Computed values

Calculations on Cl incorporated on the Te sublattice (Cl_Te) in hexagonal zinc telluride in P6_3mc, #186 (1 out of 18) with PBEsol (remark: doubtful) yield an energy of substitution of 0.7 eV. Calculations on a sheet of InGaS2 in R3m (1 layer) with PBEsol+D3 (remark: doubtful) yield an electron affinity (EA) of 4.1 eV. Calculations on the (001) surface of Ta3Ge2Si4 in C222 (13.3 Å film) with PBE yield an average distance from each atom to its closest neighbor of 2.573 Å, a film thickness measured between the outermost atomic centers of 11.47 Å and a separation of the closest pair of atoms of 2.513 Å. Calculations on Al incorporated on the Si sublattice (Al_Si) (next to 4 Ge) in Sn2Si4C3Ge3 in Pmm2, #25 (1 out of 8) with LDA yield a DOS within ~0.4 eV of EF of 0.117 states/eV per atom.